First-principles data

Os2Ru2GeSn3 (#1) / AM05 / E_mix (ref. Ru4GeSn3 and Os4GeSn3, both R3): -7.495 meV atom⁻¹